Calculated properties

Within r²SCAN+rVV10, Rb₃Cs₂Br₃F₂ (I4/mmm) is found to have a volume of 37.3 Å³/atom. Ga₂Mn₃Cl₈ (C2/m) was studied in r²SCAN+U+rVV10, where its volume equals 25.8 Å³/atom.